Computed values

clean W(110), MoOCl4 adsorbed on a full inhibitor layer of bis(dimethylamino)dimethylsilane (bound by SiMe2(NMe2)2 → SiC4H12N* + C2H6N*; 1.3 per nm²), less one molecule per cell,, lateral cell area: 1.48 nm²; r2SCAN+rVV10; closest O···W contact, O of the molecule to W of the surface: 2.02 angstrom; closest Mo···W contact, Mo of the molecule to W of the surface: 2.61 angstrom; vertical distance of the precursor's Mo above the undisturbed layer's highest heavy atom: -1.5 angstrom; total Bader charge of the adsorbed molecule: -2.46 e